First-principles data

r2SCAN gives substitutional Si at the Ti site in an amorphous HfO2 stack between TiN(001) electrodes (electrode surface layer at interface 1, local coordination 5×N + 1×O, areal concentration 8.6×10¹³ cm⁻²) (remark: one site in one model) a nearest-neighbor distance of the Si atom, to O of 1.700 Å and an atoms-in-molecules (AIM) net charge on the silicon atom of 3.09 e.